Computed values

C₁₂H₁₆CdN₂O₈ (space group C2/m, No. 12), at 6 GPa; r2SCAN+D3(BJ); cell length a 13.29 Å; b 6.077 Å; c lattice constant 8.391 Å; mass per unit volume 2.329 g/cm³; nearest-neighbor distance averaged over all atoms 1.134 Å; shortest C–neighbor distance in the first coordination shell 1.075 Å